Compound & Space group & System & Theory & Remark & Result & lab value \\
\hline
lithium aluminum chloride & Pc, no. 7 & - & time-dependent LDA & - & main peak position of the TDDFT energy-loss function 19.6 eV & - \\
KTlMg$_{2}$F$_{6}$ & Fm-3m, no. 225 & - & a learned potential, quasi-harmonic to first order, on a structure that the potential relaxed and DFT didn't & - & average linear thermal expansion coefficient at 300 K (machine-learning potential) 18.1 ppm/°C; average Grüneisen parameter at 300 K from a machine-learning potential 1.51; thermal pressure coefficient at 300 K from a machine-learning potential 4.19 MPa/K; a-axis CTE at 300 K (MLIP) 18.1 ppm/°C; linear thermal expansion coefficient along the b axis at 300 K from a machine-learned potential 18.1 ppm/°C; thermal expansion coefficient along the c axis at 300 K from a machine-learned potential 18.1 ppm/°C & - \\
Mg$_{2}$PI & R-3m, no. 166 & - & r²SCAN+rVV10 & - & effective hole mass m$_{h}$* along the direction of largest mass 3.083 m_0; vertical energy spacing from the valence band edge to the next band below 0.12 eV; limited DOS effective mass of electrons 1.80 m_0 & - \\
chalcopyrite-type ZGP & - & - & r²SCAN with independent particles and r²SCAN's gap & - & ion-clamped dielectric constant within the independent-particle approximation (IPA) 10.82; variation of the optical absorption onset with polarisation 0.07 eV & electronic permittivity 10.07 (chalcopyrite) \\
Ba2LaSbO6 & R-3 & - & HSE06 & - & net magnetic moment μ 0.00 μB per atom & - \\
CaGe$_{3}$HCl$_{5}$ & P3m1, no. 156 & - & vdW-DF-cx & - & net magnetic moment μ 0.00 μB per atom & - \\
ordered Hf$_{0.5}$Zr$_{0.5}$O$_{2}$ & Pc, no. 7 & - & r²SCAN, of the electrons alone, at long wavelengths & - & refractive index 2.207; birefringence 0.059 & - \\
InPS$_{4}$ & I-4, no. 82 & - & HSE06+D3 & - & net magnetic moment μ 0.00 μB per atom & - \\
ZrSn$_{2}$S$_{6}$ & C2/m, no. 12 & - & r2SCAN & - & V/N 24.5 Å³/atom & - \\
PtBe & Pm-3m, no. 221 & - & r2SCAN & - & net magnetic moment μ 0.00 μB per atom & - \\
La$_{2}$MgGeO$_{6}$ & Fm-3m, no. 225 & - & r2SCAN & - & electron band mass 0.66 m_0 & - \\
ordered BaCd$_{0.5}$Zn$_{0.5}$ & Fm-3m, no. 225 & - & anisotropic Eliashberg theory in PBEsol & - & T$_{c}$ obtained by solving the anisotropic Eliashberg equations 0.6 K & - \\
KBiTi2O6 & C2/m & - & HSE06 & - & E$_{form}$ -2.35 eV atom⁻¹ & - \\
TlInTe & P-3m1, no. 164 & wavelength: 633, thickness: 10 & r²SCAN+rVV10 & - & minimum principal-axis plasma energy ħω_p,min 3.21 eV; spectral reflectance at 633 nm 55 %; −ε′/ε″ (633 nm) 0.00; perceptual lightness L* 82; a* (redness/greenness) -5; CIE b* -2 & - \\
LuIn4P5S20 & C2 & - & r²SCAN, of the electrons alone, at long wavelengths & - & birefringence 0.033; refractive index 2.309 & - \\
HfTa$_{12}$O$_{29}$ & I-4m2, no. 119 & - & r2SCAN & - & net magnetic moment μ 0.00 μB per atom & - \\
NbSe$_{2}$I$_{2}$ & C2/m, no. 12 & - & r²SCAN+rVV10 & - & electron band mass 1.44 m_0 & - \\
Ca2NiSe & Cmcm & - & r2SCAN & - & width of the hyperbolic energy window 0.12 eV; C* value in CIELAB colour space 3; perceptual lightness L* 62; a* (redness/greenness) 2; CIE b* 1; minimum principal-axis plasma energy ħω_p,min 0.36 eV & - \\
Ge3As2S3 & Pmn21 & - & r²SCAN+rVV10 & - & V/N 21.7 Å³/atom & - \\
LiPb$_{2}$InS$_{4}$ & C2/m, no. 12 & - & r²SCAN+rVV10 & without LO-TO splitting & maximum zone-center phonon frequency (no LO-TO splitting) 270 1/cm & - \\
LiCu$_{2}$VS$_{4}$ & Fmm2, no. 42 & temperature: 300 & Boltzmann equation in r²SCAN & - & lattice thermal conductivity (κ$_{xx}$ + κ$_{yy}$ + κ$_{zz}$)/3 at 300 K (r2SCAN, BTE) 5.60 W m-1 K-1; r2SCAN phonon thermal conductivity κ$_{ph}$ in the direction of poorest heat conduction at 300 K 1.63 W m-1 K-1; ratio of the largest to the smallest principal lattice thermal conductivity at 300 K calculated with r2SCAN 4.8; mean fractional phonon linewidth ⟨Γ/ω⟩ at T = 300 K from r²SCAN 2.2 %; fraction of the phonon thermal conductivity carried by interband tunneling at 300 K (r2SCAN BTE) 2 % & - \\
tantalum borate & I4$_{1}$/a, no. 88 & - & r2SCAN & - & clamped-ion dielectric permittivity ε(∞) 5.30; wavenumber of the softest optical phonon 165 1/cm; highest zone-centre phonon wavenumber with the longitudinal-optical (LO) correction 1050 1/cm; spectral width with ε′ < 0 between 770 and 1250 cm⁻¹ 133 1/cm & - \\
Zn$_{2}$Pt$_{3}$O$_{8}$ & P2/m, no. 10 & - & r2SCAN & - & calculated density 9.20 g cm⁻³; E$_{hull}$ (compound itself excluded from the hull) 67 meV/atom; cohesive energy 4.17 eV atom⁻¹ & - \\
Cs$_{2}$KCuO$_{2}$ & P4$_{2}$/mnm, no. 136 & - & r2SCAN & - & r2SCAN electronic dielectric constant 3.57 & - \\